gas-phase reaction V(CF3)Cl3 → VCl3 + CF3 by PBE0-D3(BJ) → V-L bond length in the reactant (L = leaving ligand, bound through C) 2.065 Å, sum of Wiberg-Mayer bond orders to the leaving ligand 0.76, relaxed force constant of the dissociating bond 198 N/m, net charge on the dissociating ligand in the undissociated reactant from Bader analysis -0.37 e, De to unrelaxed fragments 169 kJ/mol
gas-phase reaction V(O)Et3 → V(O)Et2 + Et by PBE0-D3(BJ) → V-L bond length in the reactant (L = leaving ligand, bound through C) 2.013 Å, sum of Wiberg-Mayer bond orders to the leaving ligand 0.84, relaxed force constant of the dissociating bond 208 N/m, net charge on the dissociating ligand in the undissociated reactant from Bader analysis -0.36 e, De to unrelaxed fragments 264 kJ/mol
gas-phase reaction V(iBu)4 → V(iBu)3 + iBu by PBE0-D3(BJ) → V-L bond length in the reactant (L = leaving ligand, bound through C) 2.023 Å, sum of Wiberg-Mayer bond orders to the leaving ligand 0.86, relaxed force constant of the dissociating bond 182 N/m, net charge on the dissociating ligand in the undissociated reactant from Bader analysis -0.43 e, De to unrelaxed fragments 265 kJ/mol
gas-phase reaction V(NtBu)Et3 → V(NtBu)Et2 + Et by PBE0-D3(BJ) → V-L bond length in the reactant (L = leaving ligand, bound through C) 2.019 Å, sum of Wiberg-Mayer bond orders to the leaving ligand 0.84, relaxed force constant of the dissociating bond 196 N/m, net charge on the dissociating ligand in the undissociated reactant from Bader analysis -0.40 e, De to unrelaxed fragments 267 kJ/mol